Simulation summary

With MACE-MPA-0 (machine-learned potential), we obtain for TaCo₂Al (#225) (+2% (110) biaxial strain, out-of-plane dimension fixed) an energy relative to the unstrained cell of 16.18 meV/atom and a mean in-plane stress, positive in tension of 9.418 GPa.